Computed values

At the DFT-PBE level, Ca1 O6 Pb1 Ti1 Zr1 (F-43m, cubic) shows a formation energy of -2.75 eV per atom.
At the PBE+D3(BJ) level, NbWS2Te2 (P-6m2) (+1.8% shear strain between [11-20] and [1-100]) shows a mean distance to the nearest neighbour of 2.595 Å, a shortest distance from S to its first shell of neighbours of 2.478 Å and a longest distance from S to its first shell of neighbours of 2.491 Å.
According to MACE-MPA-0 (machine-learned potential), hcp Co (P63/mmc) (-1% biaxial strain in the (0001) plane) has an energy relative to the unstrained cell of 3.006 meV/atom and a mean in-plane stress, positive in tension of -4.579 GPa.
According to SevenNet-l3i5 (machine-learned potential), ordered LiTa0.5Nb0.5O3 (R3, rhombohedral) has a volume of 11.7 Å³ per atom.